DFT results

compound & space group & functional & result \\
\hline
NbSiP & P4/nmm, tetragonal & r2SCAN & shear modulus μ 95 GPa; Young's modulus (Y) 240 GPa \\
KBe$_{2}$H$_{5}$ & P6mm, hexagonal & r2SCAN & formation energy -0.22 eV per atom \\
Sc2FeIr3 & P63/mmc & r2SCAN & net magnetization 0.00 μB per atom \\
Ti3W5Cu6 & P4mm & PBE & mass density 11.80 g/cm^3; cohesive energy (E$_{coh}$) 5.71 eV per atom; electronic DOS g(E$_{F}$) 0.47 per eV per atom \\
KMoSe2 & P-1 & r2SCAN & volume 25.5 Å^3/atom \\
Mg$_{2}$AlNbO$_{6}$ & R3, rhombohedral & r2SCAN & mass density 4.31 g/cm^3; cohesive energy (E$_{coh}$) 6.10 eV per atom \\
KPt$_{3}$RhO$_{8}$ & R$\bar{3}$m, rhombohedral & r2SCAN & net magnetization 0.00 μB per atom \\
Hg$_{2}$MnTeO$_{6}$ & R$\bar{3}$, rhombohedral & r²SCAN+U & site magnetic moment (max.) 4.24 μ_B; magnetic polarization J 0.00 T; magnitude of the spin polarisation P at the Fermi energy 0.0 %; energy of the lowest non-ferromagnetic order relative to the ferromagnetic state -17 meV per magnetic atom \\
YScNi$_{2}$P$_{2}$ & Pmn2$_{1}$, orthorhombic & r2SCAN & net magnetization 0.00 μB per atom \\
Cs3CrCl6 & P21/c & PBE & formation energy -1.72 eV per atom \\
Ru$_{2}$Ir$_{2}$B$_{3}$ & P6$_{3}$/mmc, hexagonal & r2SCAN & formation energy -0.26 eV per atom \\
SrCoO$_{2}$ & I$\bar{4}$2d, tetragonal & r²SCAN+U & largest altermagnetic band splitting 0.09 eV; stabilization energy of the best altermagnetic state over the best non-altermagnetic state 2.3 meV per magnetic atom \\
Nb$_{2}$Co$_{3}$Sn$_{2}$ & P$\bar{4}$m2, tetragonal & r2SCAN & volume 15.9 Å^3/atom \\
MnFeSiO$_{4}$ & Imma, orthorhombic & r²SCAN+U & net magnetization 0.00 μB per atom \\
Tl2PoSe4 & C2/m & r²SCAN+rVV10 & mass density 7.44 g/cm^3; energy relative to competing phases 13 meV atom⁻¹; cohesive energy (E$_{coh}$) 2.81 eV per atom \\
Cs$_{2}$AgNiF$_{6}$ & Cmmm, orthorhombic & r²SCAN+U & volume 16.3 Å^3/atom \\